Simulation summary

Within LAK on r2SCAN geometries, a Zn atom (bonded to 4 O at 1.89 to 2.48 Å) in amorphous InGaZnO4 of low density (4.75 g/cm³) (defect-free, quenched sample 6) (remark: such values missed their lab check; a learned potential made the glass) is found to have a ⁶⁷Zn quadrupole coupling C_Q (eQV_zz/h) of 42.6 MHz.